Computed values

gaseous PtF (name: platinum monofluoride) was studied in ωB97X-D3(BJ), where its Pt–F distance equals 1.905 angstrom.